Simulation summary

mTASK run on Rb2KInI4 (space group P2/m) (remark: doubtful) finished: hole conductivity effective mass (directional harmonic mean) = 2.239 m_0
DFT-PBEsol run on rubidium germyl (RbGeH3) (space group P2_1/m) finished: hole conductivity effective mass (directional harmonic mean) = 1.259 m_0, VRH shear modulus G = 7.39 GPa, Hill Young's modulus EH = 18.70 GPa, largest normal-mode wavenumber at the simulation cell's Brillouin-zone center = 1743 cm-1, VRH Poisson's ratio = 0.265, longitudinal sound velocity vl (polycrystalline) = 2.754 km s⁻¹
DFT-PBEsol run on In2GaAl2N5 (space group I-4m2) finished: hole conductivity effective mass (directional harmonic mean) = 0.339 m_0, VRH shear modulus G = 81.64 GPa, Hill Young's modulus EH = 211.1 GPa, C11 = 308.4 GPa, C12 = 62.55 GPa
LAK run on MgNbOsGa (space group F-43m) finished: hole conductivity effective mass (directional harmonic mean) = 0.459 m_0
DFT-HSE06 run on YScLu4Ta2O14 (space group C2/m) finished: hole conductivity effective mass (directional harmonic mean) = 1.537 m_0
HSE12 run on K2Li2ZrSe4 (space group C2/m) (remark: doubtful) finished: hole conductivity effective mass (directional harmonic mean) = 0.569 m_0
DFT (LDA) run on Y2SSe2 (space group Immm) finished: hole conductivity effective mass (directional harmonic mean) = 0.371 m_0, VRH shear modulus G = 27.62 GPa, Hill Young's modulus EH = 70.20 GPa, VRH Poisson's ratio = 0.271, longitudinal sound velocity vl (polycrystalline) = 4.319 km s⁻¹
SOGGA run on Sr2TiZrO6 (space group C2/m) (remark: doubtful) finished: hole conductivity effective mass (directional harmonic mean) = 1.953 m_0